Computed values

Within DFT-HSE06, Li2SiN2 [I-42d] is found to have a theoretical energy gap of 5.06 eV.
hexagonal La3SbS6 [P63, #173] was studied in DFT-HSE06, where its theoretical energy gap equals 2.62 eV.
Within r2SCAN+rVV10, orthorhombic Li2AgI3 [Cmc21, #36] is found to have a theoretical energy gap of 3.58 eV.
Within r2SCANh, monoclinic Ca11ZnC24 [Pm, #6] is found to have a theoretical energy gap of 3.32 eV.